1. MgHg4Te5 in I-4, (312) surface: r2SCAN+rVV10 surface energy 0.30 J/m²
2. Bi2GeTe4 in R3m, (0001) facet: r2SCAN+rVV10 surface energy 0.17 J/m²
3. In2Bi in P63/mmc, (10-12) facet: r2SCAN+rVV10 surface energy 0.48 J/m²
4. NbO2 in P21/c, (010) facet: r2SCAN+rVV10 surface energy 1.44 J/m²
5. Sc2Fe3Al in R-3m, (0001) surface: r²SCAN surface energy 1.91 J/m²
6. Zr5Sb3S in P63/mcm, (10-11) facet: PBEsol surface energy 1.32 J/m²
7. Fe8Ir in I4/mmm, (310) facet: r²SCAN surface energy 2.56 J/m²
8. Sc2Co2Al in Immm, (011) facet: r²SCAN surface energy 1.83 J/m²
9. CuCdAlTe3 in C2221, (301) facet: r²SCAN surface energy 0.39 J/m²
10. RuCu2Ga7 in P4/mnc, (110) surface: r²SCAN surface energy 0.96 J/m²
11. ScTe in P63/mmc, (10-11) facet: r²SCAN surface energy 0.65 J/m²
12. hexagonal HoInO3, (10-10) facet: r2SCAN+rVV10 surface energy 1.45 J/m²
13. Bi3S4 in R-3m, (0001) facet: r2SCAN+rVV10 surface energy 0.15 J/m²
14. K2PaF7 in C2/c, (31-2) facet: r²SCAN surface energy 0.27 J/m²
15. monoclinic Dy2O3 in C2/m, (40-1) surface: r²SCAN surface energy 1.23 J/m²
16. SrPd4Ga6 in P-6m2, (10-10) facet: r²SCAN surface energy 1.00 J/m²